Calculated properties

DFT-HSE06 gives BaCuAl$_{6}$ in P4/mmm (remark: doubtful: it includes the strain energy of another functional's geometry) a formation energy per atom of -0.22 eV atom⁻¹.

DFT-r2SCAN predicts that VNbN2 in Pmm2 has a density of states within about 0.2 eV of the Fermi energy of 0.106 states/eV per atom.

DD-PBE0 predicts that YCuOSe in P4/nmm (at a pressure of 10 GPa) has a calculated bandgap energy of 2.75 eV. Measurements on YCuOSe (tetragonal, P4/nmm) at ambient pressure find an optical gap of 2.58 eV (powder, direct, diffuse reflection).

vdW-DF-C09 gives FeCo3Sn8 in P422 (remark: doubtful: it includes the strain energy of another functional's geometry) a formation energy per atom of -0.04 eV atom⁻¹.

DFT-PBEsol gives BaSrBiInS$_{5}$ in Cmc2$_{1}$ a speed of sound (longitudinal, polycrystalline) of 3.847 km s⁻¹, an aggregate shear-wave velocity V$_{S}$ of 2.107 km s⁻¹ and a Θ$_{D}$ (elastic) of 237.8 K.

rev-vdW-DF2 predicts that HgGaSSe in R3m has a density of states within about 0.2 eV of the Fermi energy of 0.566 states/eV per atom.

MS-PBEl gives SnSi$_{3}$ in R3m a volume of 23.7 Å³/atom.

r2SCAN+rVV10 gives KAuO in I4/mmm a volume of 21.0 Å³/atom.

HSE06+D3(BJ) gives Ge2TeS2Se in Cm a formation energy per atom of -0.26 eV atom⁻¹.

PET-OMat-S+D3(BJ) (machine-learned potential) predicts that half-Heusler LiZnN has a bulk elastic modulus of 126 GPa.

TASK gives Sb3ScSe2S2Te2 in Cm a calculated bandgap energy of 1.23 eV.

BEEF-vdW predicts that Ba$_{2}$Y$_{2}$O$_{5}$ in C2/m (-4.5% axial strain in the [100] direction) has a calculated bandgap energy of 2.90 eV.

DFT-HSE06 predicts that InGa$_{3}$SbAs$_{3}$ in Amm2 has a calculated minimum direct band gap of 0.667 eV.

DFT-PBEsol gives YPt2Zn in P4/mmm a Θ$_{D}$ (elastic) of 223.2 K.

PET-OMAD-S (machine-learned potential) gives Rb4Au4Se3S in Imm2 a bulk elastic modulus of 14 GPa.

DFT-PBEsol gives TaNbO$_{2}$I$_{6}$ in Cm (remark: doubtful) an average electron effective mass of 6.40 m_0.

DFT-r2SCAN predicts that ZrAuAl in F-43m has a calculated bandgap energy of 0.74 eV.

DFT-PBEsol gives TiV$_{4}$Mo$_{3}$ in P4/mmm (remark: without LO-TO splitting) an ω$_{max}$(Γ) of 285 cm^-1.

DD-RSH-CAM predicts that SrMg$_{2}$O$_{3}$ in Immm has a calculated bandgap energy of 6.81 eV.

DFT-PBEsol predicts that Lu3SnC in Pm-3m (on the lattice of Sc3SnC) has a room-temperature resistivity of 20.2 μΩ·cm.

DFT (LDA) predicts that Sb$_{3}$Ga$_{2}$PAs$_{4}$ in Imm2 has a density of states within about 0.2 eV of the Fermi energy of 0.321 states/eV per atom.

WC predicts that BaAgI$_{2}$Br in C2 (remark: doubtful: it relaxed to a cell whose proportions differ from the given one's by over 8%) has a volume of 37.0 Å³/atom.

PBE0 gives ZnZrO3 in R-3 (on the lattice of ZnTiO3) a calculated bandgap energy of 6.30 eV.

MACE-MPA-0 (machine-learned potential) gives Ti$_{7}$Ge in Pm-3 a modulus of rigidity (Hill average) of 25.02 GPa, a Hill Young's modulus E$_{H}$ of 69.88 GPa, an elastic stiffness c11 of 139.3 GPa, an elastic stiffness c12 of 99.01 GPa, an elastic stiffness c44 of 28.94 GPa and a Poisson's ratio from the Hill-averaged bulk and shear moduli of 0.396.